Calculated properties

Ti2TaNb (space group Cmcm) was studied in r2SCAN, where its Nb–Nb nearest-neighbor distance equals 2.73 Å, its nearest-neighbour bond length d(Ta–Nb) equals 2.78 Å and its Ti–Ti nearest-neighbor distance equals 2.78 Å.

Rb3LaBi2S6 (space group C2/m) was studied in r2SCAN+rVV10, where its Bi quadrupolar coupling constant C_Q (absolute value) equals 10.6 MHz and its highest Bi NQR frequency equals 1.76 MHz.